Computed values

Formula & Symmetry & Case & Theory & Remark & Result \\
\hline
vanadium(III) nitride & - & (11-20) thin film, around 8 Å in thickness & PBEsol & doubtful & length of lattice vector a 2.621 Å; lattice parameter b 4.695 Å; mean NN distance 1.982 Å; vertical distance between the top and bottom atoms 6.622 Å \\
FePdSnPb$_3$ & C2 & - & PBEsol & - & D$_{calc}$ 11.56 g/cc; mean NN distance 2.870 Å; length of lattice vector a 5.702 Å; lattice parameter b 9.650 Å; cell length c 5.501 Å; conventional unit-cell parameter β 121.0 deg \\
Ba2OI2 & Ibam & - & PBE & - & heat of formation -2.26 eV/atom \\
ordered AlP$_{0.5}$As$_{0.5}$ (1 0 0) & P-4m2 & film thickness 17.9 Å & PBE+D3 & doubtful: it includes the strain energy of another functional's geometry & E$_{surf}$ 0.98 J/m² \\